Crystal & Symmetry & System & Method & Remark & Surface energy γ [J m⁻²] \\
\hline
Ti$_{2}$RuIr$_{2}$GeSi & I2$_{1}$2$_{1}$2$_{1}$ & (103) surface & DFT-r2SCAN & may be polar & 2.34 \\